GGA-PBEsol run on rhombohedral In3BiO6 [R3] finished: lattice parameter a = 5.653 Å, unit cell dimension c = 14.73 Å, density = 7.934 g cm⁻³, avg. NN distance r_NN = 2.161 Å
GGA-PBE run on trigonal GaIn3P2As2 [P3m1] (remark: doubtful: so small a gap may close between the k-points) finished: theoretical band gap = 0.03 eV
r2SCAN meta-GGA run on monoclinic WZrO5 [Pm], biaxially strained by +1% in the (001) plane (remark: doubtful) finished: electron effective mass = 0.76 m0
GGA-PBEsol run on vacancy-ordered double perovskite SnRb2Br6, biaxially strained by -1.5% in the (001) plane (remark: doubtful) finished: direction-averaged hole mass m_h (harmonic mean) = 0.988 m0